DFT results

compound	symmetry	system	theory	remark	result
MoP	P-6m2	freestanding 1.12 nm thick membrane with (10-10) surface orientation, made, 8 atomic layers thick, inequivalent surfaces, P termination on top	r²SCAN	-	electronic density of states at the Fermi energy, N(E_F) 0.658 states/(eV atom)
dissociation of adsorbed Ta(CH3O)3(NH) to adsorbed Ta(CH3O)3 and NH on N-terminated ε-TaN(10-11)	-	-	harmonic transition-state theory on RPBE//rev-vdW-DF2	the saddle has no imaginary mode on a rigid slab	lg(k_fwd/s⁻¹) at 200 °C 8.9; lg(k_fwd/s⁻¹) at 300 °C 9.7; lg(k_fwd/s⁻¹) at 400 °C 10.3; base-10 logarithm of the per-site reverse rate constant in s⁻¹ at 300 °C and unit coverages 6.7
amorphous HfO2 with 6.7 OH/nm²	-	reaction HfCl4 → HfCl3* + Cl* at a full inhibitor layer of butylamine (bound by BuNH2 + OH* → C4H10N* + H2O; 4.2 per nm²), less one molecule per cell,, A = 1.19 nm² per cell	HSE06-D3(BJ)//r2SCAN+rVV10	not checked against measurements; one patch of a glass that a learned potential made	E(adsorbed products) − E(separated reactants) -2.10 eV
amorphous In-Ga oxide (In:Ga = 1:2)	-	O atom (bonded to 1 In and 2 Ga; 2.91 Å from the defect) at an O vacancy holding one H (charge +1; as H on metal; the missing O was bonded to 4 Ga; nearest metals Ga at 1.8 Å, Ga at 2.0 Å, Ga at 2.2 Å, Ga at 2.2 Å and Ga at 3.3 Å)	r²SCAN	such values missed their lab check; a learned potential made the glass	C_Q(¹⁷O) 5.48 MHz; η (EFG) 0.45
gas-phase reaction SiH3(OAc) → SiH3 + OAc	-	-	r2SCAN-D4//PBE0-D3(BJ)	not checked against measurements	bond dissociation enthalpy, ΔH_298 427.0 kJ/mol
HfCl4 adsorption on diamond(100)-(2 × 1) with both dimer atoms each bearing one H	-	molecularly adsorbed at 0.99 per nm²	ωB97M-V//r2SCAN+rVV10	not checked against measurements	binding energy to the surface (negative if bound) -0.47 eV
CuAu-I ordered InGaAs2	-	Zr atom occupying a Ga lattice site (Zr_{Ga}), In and Ga in alternate (001) planes (the real alloy is mostly random), charge +1, atom: Ga with 4 As at 2.45 to 2.49 Å, 4.2 Å from the defect	PBEsol ΔSCF on r2SCAN geometries	such values missed their lab check, which had only other elements; one k-point can split like atoms by about 0.3 eV	ΔBE(Ga 2p) vs. defect-free bulk 0.21 eV
a-InGaZnO (In:Ga:Zn = 3:1:1)	-	O atom (of a hydroxyl; neighbours Zn at 1.97 Å (which has 4 O), In at 2.20 Å (6 O); H at 0.988 Å; 0.99 Å from the defect) at interstitial H (charge +1; as a hydroxyl; nearest metals Zn at 2.4 Å, In at 2.6 Å, Ga at 2.7 Å, In at 3.1 Å and In at 3.1 Å), 1 eV line broadening, absolute energy scale set by the measured peak of ZnO	LAK with a full core hole on r2SCAN geometries	not checked against measurements; a learned potential made the glass	O K-edge XANES peak height (absolute cross section, peak 1 of 2) 0.74 Mb; O K-edge XANES peak height (absolute cross section, 2nd of 2 peaks) 1.23 Mb
gas-phase ion-pair formation e⁻ + Rh(C5Me5)(cod) → Rh(cod)⁺ + C5Me5⁻ + e⁻	-	cod: 1,5-cyclooctadiene	r2SCAN-D4//ωB97X-D3(BJ)	not checked against measurements	thermodynamic energy threshold E_thr at 0 K 8.57 eV
hydroxylated hexagonal La2O3(0001) surface at a coverage of 10.0 OH nm⁻²	-	C atom (in C2H5S; bonded to 2 H, C and S) of the adsorbed product of the step OH* + EtSH → SEt* + H2O, surface coverage 0.83 nm⁻²	r2SCAN on r2SCAN+rVV10 geometries	one of several forms of this termination; the surface is metastable, as it has a lower form; the product may have lower forms; a little less sure, as it converged slowly	atoms-in-molecules (AIM) charge on C with the core vacancy present and its charge counted -1.05 e; Bader electron gain ΔN of the adsorbate in response to core ionization (overestimates the transferred charge) 0.17
gas-phase EI fragmentation pathway HCO + e⁻ → CH + O⁺ + 2e⁻	-	-	CCSD(T)//ωB97X-D3(BJ)	not checked against measurements	thermodynamic energy threshold E_thr at 0 K 21.67 eV
F-decorated O vacancy near the interface of amorphous HfO2 on amorphous InGaZn4O7	-	5.4 Å into the a-HfO2 from interface 1	HSE	one site in one model; the defect moves or rebonds away from this site; a lower structure may be missing; not checked against measurements	energy of reaction for passivation, atoms referenced to F2 molecules, Fermi energy at midgap of a-InGaZn4O7 (negative = exothermic) -1.92 eV; ΔE of the reaction defect + HF → passivated defect + 1/2 H2 at E_F = midgap of amorphous InGaZn4O7 (ΔE < 0 exothermic) 0.98 eV
[Sb(SO4)(OH)(H2O)2] in aqueous solution	-	seesaw, singlet, ligand bound by 1 sulfuryl O; ligand, in any protonation state: sulfate	ωB97M-V/SMD//B3LYP-D4 with no outer waters	-	HOMO energy -10.306 eV; E_LUMO (possibly a diffuse state) 0.353 eV; solvation free energy (continuum model) -265.7 kJ/mol; total dipole μ_tot 22.20 D
H-terminated Si(100)-(2×1) (one H per dimer atom)	-	band of the rock of CH3 bonded to N (mixed with the rock of CH3 bonded to C; the lower in wavenumber of 2 such; 5 modes per cell) at the reacting site after the step Si-H* + Hf(NEtMe)4 → Si-Hf(NEtMe)3* + HNEtMe, in-plane cell area of 1.2 nm²	rev-vdW-DF2	not checked against measurements; the product may have lower forms	IR band intensity per simulation cell (electric field along the surface normal) 5.3 km/mol
the gas-phase dissociative electron attachment e⁻ + SnH2Et2 → SnH2Et + C2H5⁻	-	-	CCSD(T)//ωB97X-D3(BJ)	not checked against measurements	thermodynamic energy threshold E_thr at 0 K 3.01 eV
hydroxylated (0001) surface of α-Al2O3 with a bridging OH density of 15.3 nm⁻²	-	reaction O-AlMeCl* + H2O → O-AlCl(OH)* + CH4 (co-reactant's ligand exchange; following O-H* + AlMe2Cl → O-AlMeCl* + CH4; the grafted Al is bonded to one O and two OH of the surface), A = 1.37 nm² per surface cell	HSE06-D3(BJ)//r2SCAN+rVV10	not checked against measurements	adsorption energy before reaction, E(adsorbed) − E(separated) -0.64 eV; E_rxn (separated products vs. separated reactants) -1.77 eV; E_rxn with the gaseous product still adsorbed, relative to the separated reactants -1.99 eV; ΔE_des of the gaseous product 0.22 eV